DFT results

At the PBEsol level, In$_{4}$Sc$_{4}$SeTe$_{7}$ in R3m shows an enthalpy of formation of -0.86 eV/atom.
According to PBEsol, CaY$_{3}$Zn$_{8}$ in R3m has an enthalpy of formation of -0.34 eV/atom.
At the PET-OMat-S (machine-learned potential) level, Hf$_{3}$Pt in Cmcm shows an enthalpy of formation of -0.57 eV/atom.
According to r2SCAN, Au3Mg4 in I4/mmm has an enthalpy of formation of -0.46 eV/atom.
At the PBEsol level, NiPtCu3 in Imm2 shows an enthalpy of formation of -0.05 eV/atom.
According to LDA, RuScZr in Pmmm (remark: doubtful: it includes the strain energy of another functional's geometry) has an enthalpy of formation of -0.39 eV/atom.
According to SCAN, In$_{3}$Ni$_{4}$Ti in I4/mmm (remark: doubtful: it includes the strain energy of another functional's geometry) has an enthalpy of formation of -0.25 eV/atom.
At the PBEsol level, Al$_{5}$CoNbTi$_{3}$ in P4mm shows an enthalpy of formation of -0.43 eV/atom.
At the r2SCAN level, BaSrHf2O6 in I-42m shows an enthalpy of formation of -3.74 eV/atom.
According to optB86b-vdW, HfCo5 in F-43m has an enthalpy of formation of -0.17 eV/atom.
According to r2SCAN, Bi$_{2}$SSc$_{2}$Tl$_{2}$ in I4/mmm (remark: doubtful: it includes the strain energy of another functional's geometry) has an enthalpy of formation of -0.78 eV/atom.
At the PET-OMat-S (machine-learned potential) level, AuSc$_{2}$ in I4/mmm shows an enthalpy of formation of -0.51 eV/atom.
At the WC level, ClF$_{3}$H$_{2}$Na$_{6}$ in Cm (remark: doubtful: it includes the strain energy of another functional's geometry) shows an enthalpy of formation of -1.67 eV/atom.
At the PET-OMAD-S (machine-learned potential) level, Au$_{3}$Mg$_{4}$Pb in R-3m shows an enthalpy of formation of -0.42 eV/atom.
At the PBEsol level, Cu4Ga4SeSTe6 in Pm shows an enthalpy of formation of -0.14 eV/atom.
According to SCAN+rVV10, F$_{6}$NiSr in R-3 has an enthalpy of formation of -2.76 eV/atom.